Calculated properties

Calculations on a (001)-oriented Li9Bi2Sb surface in Immm, orthorhombic (film thickness 14.0 Å) with PBEsol yield a computed band gap of 0.78 eV.
With HSE03, we obtain for the (100) surface of SnSiO4 in P-421m (8.9 Å film) a computed band gap of 3.44 eV.
Calculations on a (11-20)-oriented InN surface (film thickness 5.4 Å) with PBE yield a mean distance to the nearest neighbour of 2.114 Å, a distance between the film's outermost nuclei of 3.673 Å and a shortest distance between two atoms of 2.086 Å.
With HSE06@PBE, we obtain for the (001) surface plane of cerussite (PbCO3) in Pnma, orthorhombic (film thickness 12.8 Å) an ionization potential of 7.32 eV.
With rSCAN, we obtain for a (10-10)-oriented Cu2InGaO4 surface in P-3m1, trigonal (film thickness 10.9 Å) a computed band gap of 0.63 eV.
With PBEsol, we obtain for Se substituting for Bi in Li3Bi in P63/mmc (1 in 6) (remark: doubtful: the moment doesn't fit the electron count, so bands are partly filled on this k-mesh) a net spin moment of the cell of 0.778 μB and a largest spin moment on one atom of 0.007 μB.
Calculations on neutral antisite Ag on the Pd sublattice in Ag2PdO2 in Immm, orthorhombic (vs. pure elements, 35 atoms/cell) with WC (remark: doubtful: it includes the strain energy of another functional's geometry) yield a defect formation energy of 0.76 eV.
Calculations on GaAlNAs in P3m1, trigonal with PBEsol yield a density of states within about 0.2 eV of the Fermi level of 0.139 states/eV per atom.